{"compound": "α-cristobalite SiO2(101) with 4.9 single silanols per nm²", "system": "reaction O-SiMe2(NMe2)* + H2O + H2O → O-SiMe2(OH)* + HNMe2 + H2O (co-reactant's ligand exchange; following O-H* + SiMe2(NMe2)2 → O-SiMe2(NMe2)* + HNMe2; the grafted Si is bonded to one O of the surface), 1.63 nm² cell", "method": "HSE06-D3(BJ)//r2SCAN+rVV10", "remark": "not checked against measurements", "energy of co-adsorbing both molecules ahead of reaction (negative when bound) [eV]": -0.77, "energy change on going from the separated reactants to the separated products [eV]": -0.28, "energy of the separated products relative to the separated reactants, at the best site found [eV]": -0.44, "reaction energy to the adsorbed product state, referenced to the separated reactants, before desorption [eV]": -1.23, "energy cost of releasing both volatile products from the surface into the gas phase [eV]": 0.94}
{"compound": "CH₃-functionalized silicon (111) with a single Si-CH₃ bond at each outermost atom", "system": "etch step (*Si)3Si(CH3) + HF(g) + HF(g) → (*Si)2SiF(CH3) + *SiH + HF(g) (HF breaking the Si-Si back bond, with a second HF as the proton's relay), lateral cell size: 1.15 nm²", "method": "HSE06-D3(BJ)//r2SCAN+rVV10 with a ωB97M-V cluster correction", "remark": "not checked against measurements", "simultaneous adsorption energy of both reactant molecules (below zero when bound) [eV]": -0.44, "ΣE(isolated products) − ΣE(isolated reactants) [eV]": 0.08, "E(adsorbed products) − E(separated reactants) [eV]": -0.18}
{"compound": "GaN(0001), with three F for every four top Ga atoms", "system": "etch step *GaF2 + *N + HF(g) + HF(g) → *GaF2-F + *N-H + HF(g) (HF splitting its H-F bond over GaF2 and N, with a second HF as the proton's relay), in-plane supercell area: 1.05 nm2", "method": "ωB97M-V//r2SCAN+rVV10", "remark": "not checked against measurements; the polar slab has an unscreened field", "joint adsorption energy of both molecules prior to reaction, with negative values for bound states [eV]": -2.33}
{"compound": "AlN(10-10), with one NH2 on each top Al and one H on each top N", "system": "reaction N-AlMe(OiPr)* + NH3 + NH3 → N-Al(NH2)(OiPr)* + CH4 + NH3 (co-reactant's ligand exchange; following N-H* + AlMe2(OiPr) → N-AlMe(OiPr)* + CH4; the grafted Al is bonded to one N and one NH2 of the surface), 0.93 nm² cell", "method": "ωB97M-V//r2SCAN+rVV10", "remark": "not checked against measurements", "energy of co-adsorbing both molecules ahead of reaction (negative when bound) [eV]": -0.87, "energy change on going from the separated reactants to the separated products [eV]": -0.16, "energy of the separated products relative to the separated reactants, at the best site found [eV]": -1.06, "reaction energy to the adsorbed product state, referenced to the separated reactants, before desorption [eV]": -0.84, "energy cost of releasing both volatile products from the surface into the gas phase [eV]": 0.68}
{"compound": "β-Si3N4(0001) with 6.0 F and 6.0 NH per nm²", "system": "etch step (*N)2(*NH)SiF + HF(g) + HF(g) → (*N)2SiF2···*NH2 + HF(g) (HF adding across the Si-N back bond (to *NH), with a second HF as the proton's relay), 1.50 nm² cell", "method": "HSE06-D3(BJ)//r2SCAN+rVV10 with a ωB97M-V cluster correction", "remark": "not checked against measurements", "simultaneous adsorption energy of both reactant molecules (below zero when bound) [eV]": -0.65, "ΣE(isolated products) − ΣE(isolated reactants) [eV]": 0.28, "E(adsorbed products) − E(separated reactants) [eV]": -0.05, "energy required to desorb the volatile reaction product [eV]": 0.34}
{"compound": "H-terminated Ge(110) (one H per surface Ge atom)", "system": "etch step (*Ge)(*GeH)2GeH + HF(g) + HF(g) → (*Ge)(*GeH)2GeF + HF(g) + H2(g) (HF replacing H, with a second HF as the proton's relay), lateral cell size: 1.36 nm²", "method": "HSE06-D3(BJ)//r2SCAN+rVV10", "remark": "not checked against measurements", "simultaneous adsorption energy of both reactant molecules (below zero when bound) [eV]": -0.47, "ΣE(isolated products) − ΣE(isolated reactants) [eV]": -0.23, "E(adsorbed products) − E(separated reactants) [eV]": -0.70, "energy cost of releasing both volatile products from the surface into the gas phase [eV]": 0.46}
{"compound": "fluorinated monoclinic HfO2(001), with 7.6 bridging F per nm²", "system": "etch step *HfF2 + *O + HF(g) + HF(g) → *HfF2-F + *O-H + HF(g) (HF splitting its H-F bond over HfF2 and O, with a second HF as the proton's relay), in-plane supercell area: 1.06 nm2", "method": "RPBE//r2SCAN+rVV10", "remark": "not checked against measurements; the surface is metastable, as it has a lower form", "joint adsorption energy of both molecules prior to reaction, with negative values for bound states [eV]": -0.69, "energy change of reaction, separated reactants to products after desorption [eV]": -0.98, "reaction energy to the adsorbed products, referenced to the separated reactants, excluding desorption [eV]": -1.31, "reaction energy of the product desorption step [eV]": 0.33}